First-principles data

PBE+D3(BJ) predicts that GeSSe (P3m1) has an elastic constant C44 of 11.61 GPa and a ν_VRH of 0.253.